Computed values

Within PBEsol ΔSCF on r2SCAN+rVV10 geometries, a surface Mo atom (bonded to 10 Mo, and to O of the adsorbate; 0.1 Å above the adsorbate-free surface's top heavy atom; one of 2 alike) beside intact adsorbed BuPO3H2 on bare Mo(110) slab (coverage 0.65 × 10¹⁴ cm⁻²) (remark: its lab check passed, but had no case like this) is found to have a Mo 3d5/2 core-level binding energy (CLBE, Fermi-level reference, aligned to one measured peak) of 227.77 eV and a Mo 3d5/2 BE shift from the substrate signal of -0.12 eV.